Computed values

HSE06 on r2SCAN geometries gives a Ga atom (bonded to 4 O at 1.81 to 1.89 Å) (the 3rd highest in coupling of 4 such) in underdense amorphous InGaZnO4 of density 4.75 g/cm³ (defect-free, quenched sample 8) (remark: such values missed their lab check; a learned potential made the glass; the sign means little, as η is near 1) a C_Q(⁷¹Ga) of 10.1 MHz.